First-principles data

PBEsol+SOC predicts that Y3Mg3Pt2Cu in P-62m has a temperature coefficient of resistance (TCR) at 300 K of 0.35 % per K, an electrical resistivity at 77 K of 8.2 μΩ cm, a ρ_wire (8 nm, 300 K, best of three axes) of 29 μΩ cm, a 300 K current-weighted mean free path of conduction electrons of 4.6 nm, a Drude momentum relaxation time at 300 K of 9.7 fs and an electronic part of the thermal conductivity at 300 K derived from the electrical resistivity via the W–F law of 17 W/(m K).
PBEsol+SOC predicts that BaZnIn2Sn in I4mm has a temperature coefficient of resistance (TCR) at 300 K of 0.34 % per K, an electrical resistivity at 77 K of 6.5 μΩ cm, a ρ_wire (8 nm, 300 K, best of three axes) of 60 μΩ cm, a 300 K current-weighted mean free path of conduction electrons of 12 nm, a Drude momentum relaxation time at 300 K of 14 fs and an electronic part of the thermal conductivity at 300 K derived from the electrical resistivity via the W–F law of 24 W/(m K).
r2SCAN meta-GGA predicts that HoAuIn in P-62m, #189 has a temperature coefficient of resistance (TCR) at 300 K of 0.34 % per K, an electrical resistivity at 77 K of 8.8 μΩ cm, a ρ_wire (8 nm, 300 K, best of three axes) of 21 μΩ cm, a 300 K current-weighted mean free path of conduction electrons of 7.4 nm, a Drude momentum relaxation time at 300 K of 10 fs and an electronic part of the thermal conductivity at 300 K derived from the electrical resistivity via the W–F law of 19 W/(m K).
r2SCAN meta-GGA gives Rh2ZnIn in P4/mmm a temperature coefficient of resistance (TCR) at 300 K of 0.36 % per K, an electrical resistivity at 77 K of 0.64 μΩ cm, a ρ_wire (8 nm, 300 K, best of three axes) of 21 μΩ cm, a 300 K current-weighted mean free path of conduction electrons of 38 nm, a Drude momentum relaxation time at 300 K of 43 fs and an electronic part of the thermal conductivity at 300 K derived from the electrical resistivity via the W–F law of 190 W/(m K).